| Crystal | Space group | Method | Result |
|---|---|---|---|
| Gd6NiTe2 | P-62m, #189 | r²SCAN+rVV10 | V_zz(Ni) 6.60 ×10²¹ V/m²; η_Q(Ni) 0.00; Ni quadrupolar coupling magnitude 25.8 MHz; highest Ni NQR frequency 12.9 MHz; V_zz(Te) -8.45 ×10²¹ V/m²; η_Q(Te) 0.00 |
| Ca2Ag2Sn | C2/c, #15 | r2SCAN | V_zz(Sn) -2.22 ×10²¹ V/m²; η_Q(Sn) 0.20 |
| LaCoP2 | P4/nmm, #129 | r2SCAN | V_zz(La) -10.4 ×10²¹ V/m²; η_Q(La) 0.00; La quadrupolar coupling magnitude 51.8 MHz; highest La NQR frequency 11.1 MHz; V_zz(Co) -1.47 ×10²¹ V/m²; η_Q(Co) 0.01 |
| Lu2Ta2O7Cl2 | C2/m, #12 | r2SCAN | V_zz(Lu) -3.31 ×10²¹ V/m²; η_Q(Lu) 0.96; Lu quadrupolar coupling magnitude 280 MHz; highest Lu NQR frequency 54.0 MHz; V_zz(Ta) 11.3 ×10²¹ V/m²; η_Q(Ta) 0.02 |
| SrNi2Si2N | I4/mmm, #139 | r2SCAN | V_zz(Sr) 1.48 ×10²¹ V/m²; η_Q(Sr) 0.00; Sr quadrupolar coupling magnitude 10.9 MHz; highest Sr NQR frequency 1.82 MHz; V_zz(Ni) -2.90 ×10²¹ V/m²; η_Q(Ni) 0.00 |
| YCuBN | P4/nmm | r2SCAN | V_zz(B) -1.54 ×10²¹ V/m²; η_Q(B) 0.00; B quadrupolar coupling magnitude 1.51 MHz; highest B NQR frequency 0.757 MHz; V_zz(N) -1.46 ×10²¹ V/m²; η_Q(N) 0.00 |
| EuMg(CO3)2 | R-3, #148 | r2SCAN | V_zz(Eu) -5.50 ×10²¹ V/m²; η_Q(Eu) 0.00; Eu quadrupolar coupling magnitude 120 MHz; highest Eu NQR frequency 36.0 MHz; V_zz(Mg) -0.027 ×10²¹ V/m²; η_Q(Mg) 0.00 |
| Sr2Zn6Sn3 | P-62m, #189 | r2SCAN | V_zz(Sr) -0.12 ×10²¹ V/m²; η_Q(Sr) 0.00; Sr quadrupolar coupling magnitude 0.865 MHz; highest Sr NQR frequency 0.144 MHz; V_zz(Sn) -5.36 ×10²¹ V/m²; η_Q(Sn) 0.25 |
| Rb4SrMn3F12 | Im-3m, #229 | r²SCAN+U | V_zz(Rb) 3.01 ×10²¹ V/m²; η_Q(Rb) 0.00; Rb quadrupolar coupling magnitude 9.71 MHz; highest Rb NQR frequency 4.85 MHz; V_zz(Sr) 0.00 ×10²¹ V/m²; V_zz(Mn) -3.92 ×10²¹ V/m² |
| Ba2CoMnAl2F14 | C2/c, #15 | r²SCAN+U | V_zz(Ba) 3.83 ×10²¹ V/m²; η_Q(Ba) 0.26; Ba quadrupolar coupling magnitude 21.9 MHz; highest Ba NQR frequency 11.1 MHz; V_zz(Co) 8.98 ×10²¹ V/m²; η_Q(Co) 0.31 |
| Ba2CuCl6 | P21/c, #14 | r²SCAN+U+rVV10 | V_zz(Ba) 4.39 ×10²¹ V/m²; η_Q(Ba) 0.52; Ba quadrupolar coupling magnitude 25.0 MHz; highest Ba NQR frequency 13.1 MHz; V_zz(Cu) -15.4 ×10²¹ V/m²; η_Q(Cu) 0.12 |
| BaMg2N2 | P-3m1, #164 | r2SCAN | V_zz(Ba) -21.8 ×10²¹ V/m²; η_Q(Ba) 0.00; Ba quadrupolar coupling magnitude 124 MHz; highest Ba NQR frequency 62.2 MHz; V_zz(Mg) 0.67 ×10²¹ V/m²; η_Q(Mg) 0.00 |
| UPS | P4/nmm, #129 | r2SCAN | V_zz(P) -12.2 ×10²¹ V/m²; η_Q(P) 0.00; V_zz(S) -0.98 ×10²¹ V/m²; η_Q(S) 0.00; S quadrupolar coupling magnitude 1.65 MHz; highest S NQR frequency 0.826 MHz |
| La6AsP2Te3 | C2/m, #12 | r²SCAN+rVV10 | V_zz(As) 1.20 ×10²¹ V/m²; η_Q(As) 0.18; As quadrupolar coupling magnitude 9.05 MHz; highest As NQR frequency 4.55 MHz; V_zz(P) 0.39 ×10²¹ V/m²; η_Q(P) 0.34 |
| K3LiMo2O8 | P-3m1, #164 | r2SCAN | V_zz(Li) -0.076 ×10²¹ V/m²; η_Q(Li) 0.00; Li quadrupolar coupling magnitude 0.073 MHz; highest Li NQR frequency 0.037 MHz; V_zz(Mo) -5.46 ×10²¹ V/m²; η_Q(Mo) 0.00 |
| Hf4MnCuP2 | Pm, #6 | r2SCAN | V_zz(Mn) 4.54 ×10²¹ V/m²; η_Q(Mn) 0.47; Mn quadrupolar coupling magnitude 36.2 MHz; highest Mn NQR frequency 10.4 MHz; V_zz(Cu) 3.74 ×10²¹ V/m²; η_Q(Cu) 0.93 |